crystal & space group & system & theory & remark & result \\
\hline
amorphous MoO$_{3}$ with 4.1 × 10¹⁴ OH/cm² (model of Mo native oxide) & - & reaction [C4H9S]* + MoO2Cl2 → Cl* + [C4H9S]MoO2Cl at a full inhibitor layer of butanethiol (bound by BuSH + OH* → C4H9S* + H2O; 4.1 per nm²), less one molecule per cell,, 1.46 nm² slab cell, gas phase at 10 Pa & transition-state theory on HSE06-D3(BJ)//r2SCAN+rVV10 & not checked against measurements; from a constrained structure, not a true saddle; in the adsorbed product the ligand only bridges to the surface; its electronic state is in doubt; one patch of a glass that a learned potential made; with estimated vibrations & log10 of the net rate per site in s⁻¹ at 250 °C, ignoring competing reactions -4.5; log10 of the net rate per site in s⁻¹ at 400 °C, ignoring competing reactions -3.5; log10 of the net rate per site in s⁻¹ at 550 °C, ignoring competing reactions -2.9 \\
W2C & P-31m & Ru migration by the vacancy mechanism, on W's site, paired with a vacancy of W, rich limits set by the pure elements or spontaneous vacancies, ignoring other compounds & r²SCAN & this method missed its lab check; diffusion in real samples may be far faster & activation energy of diffusion with equilibrium vacancies, W-rich 4.02 eV; activation energy of diffusion with equilibrium vacancies, C-rich 3.98 eV \\
amorphous HfO$_{2}$ with 6.7×10¹⁴ OH/cm² & - & reaction O-H* + HfCp(NMe2)3 → O-Hf(C5H5)(NMe2)2* + HNMe2 (HfCp(NMe2)3 = (cyclopentadienyl)tris(dimethylamido)hafnium) at a full inhibitor layer of 3-hexyne (bound by hexyne + H* → C6H11*; 2.5 per nm²), 1.19 nm² slab cell, gas phase at 10 Pa & transition-state theory on optB88-vdW//r2SCAN+rVV10 & not checked against measurements; a surface atom is drawn up, over an unknown barrier; an unconfirmed saddle; one patch of a glass that a learned potential made; with estimated vibrations & Arrhenius activation energy E$_{a}$ with the adsorbed state as initial state, T = 250 °C 2.03 eV; log10 k$_{fwd}$ (k$_{fwd}$ in s⁻¹, adsorbed reactant) at 250 °C -11.5; log10 of the rate constant of the reverse reaction in s⁻¹ at 250 °C 6.8; log10 of the reaction probability at 250 °C -21.9 \\
cleavage of the ZrF$_{2}$–O bond in gas-phase ZrOF$_{2}$ & - & - & ωB97M-V//ωB97X-D3(BJ) & not checked against measurements; a ground state's spin is unsure & energy required to break the bond at T = 0 K 7.47 eV \\
LaIrP & I4$_{1}$md & crystal structure from r2SCAN & r2SCAN + SOC + Boltzmann transport with a constant mean free path & the same calculation in r2SCAN missed its lab check & Hall carrier density at 295 K from the absolute value of the average Hall coefficient 2.85 ×10²² cm⁻³; μ$_{H}$(295 K) per nm of mean free path 1.06 cm² V⁻¹ s⁻¹ \\
Si & Fd-3m & intrinsic stacking fault on (111), with 2×10²⁰ free holes per cm³ & PBEsol on r2SCAN geometries & not checked against measurements & planar fault energy 31.2 mJ/m² \\
pristine Ru(0001) & - & C atom (in C2H6Pt; bonded to 3 H and Pt; one of 2 alike) of reacted Pt(MeCp)Me3 (split into C2H6Pt (on Ru), C6H7 (on Ru) and CH3 (on Ru)), adsorbate coverage of 0.99 per nm² & r2SCAN on r2SCAN+rVV10 geometries & other products may be lower & Bader charge on C in the ground state -0.10 e; atoms-in-molecules (AIM) charge on C with the core vacancy present and its charge counted -1.07 e; screening electrons gained by the adsorbate with the core hole (Bader count, which overstates charge transfer) 0.86; spread of initial-state C 1s binding-energy shifts over like sites (maximum minus minimum) 0.17 eV \\
substitutional N at the Al site 2.2 Å below the Al/Rh-terminated RhAl(110) surface & - & N shifts off the site during geometry optimization & rev-vdW-DF2 & - & z(N) − z(top atoms of clean surface) -0.91 Å; Δr(N) relative to the lattice site 1.75 Å; nearest N–Al separation 1.88 Å; nearest N–Rh separation 1.98 Å; atoms-in-molecules (AIM) charge of nitrogen -1.22 e; largest atomic displacement in the host lattice 0.60 Å \\